First-principles data

crystal; space group; method; remark; ΔE_mix vs. Ccce AuSn4 and Ccce AgSn4 [meV atom⁻¹]
Sn8AuAg; C222, No. 21; r2SCAN; doubtful: the cell and its end members may not have kept one structure; 1.682